Calculated properties

Formula; Case; Functional; Remark; Result
amorphous In-Zn oxide (In:Zn = 1:2); "Zn atom (bonded to 4 O; 2.78 Å from the defect) at interstitial H (charge -1; as H on metal; nearest metals Zn at 1.8 Å, In at 2.0 Å, Zn at 2.8 Å, Zn at 3.0 Å and In at 3.0 Å)"; r²SCAN; "such values missed their lab check; a learned potential made the glass; usually not the lowest form at this charge"; "C_Q(⁶⁷Zn) 15.6 MHz; EFG tensor asymmetry 0.56"
N2H4 adsorbed on Rh(211) precovered with 5.6 Cl per nm²; 1.07 nm² cell; optB88-vdW//rev-vdW-DF2; the same calculation in rev-vdW-DF2 missed its lab check on clean surfaces; "adsorption energy E_ads (negative = bound) -1.92 eV; ΔΔE_ads vs. clean surface (positive = weaker binding) -0.17 eV"